DFT results

Compound, System, Theory, Remark, Quadrupole coupling C_Q of ¹¹⁵In [MHz], Field-gradient asymmetry η
"InGaZnO4 (amorphous, low density, 5.24 g/cm³)", "In atom (bonded to 5 O; 3.05 Å from the defect) at an O vacancy (charge +2; the missing O was bonded to 1 In, 1 Ga and 1 Zn; nearest metals In at 2.3 Å, Zn at 2.4 Å, Ga at 2.8 Å, In at 3.1 Å and Ga at 3.4 Å)", DFT (r2SCAN), "such values missed their lab check, which had only other elements; a learned potential made the glass", 184, 0.83